H-passivated Si(110) (one H per top Si) with 3.2 per nm² of supplementary H, recoil ejection of H from the surface, outward normal impulse on an outermost hydrogen atom bound to 1 surface silicon atom, recoil energy 4.327 eV, one trajectory in a 1.25 nm² simulation cell at 0 K by r²SCAN molecular dynamics => H restoring force (t = 1.93 fs) 2.54 eV/Å, H restoring force (t = 4.21 fs) 2.74 eV/Å, H restoring force (t = 7.22 fs) 1.43 eV/Å, H restoring force (t = 11.19 fs) 0.70 eV/Å, H restoring force (t = 17.86 fs) 0.25 eV/Å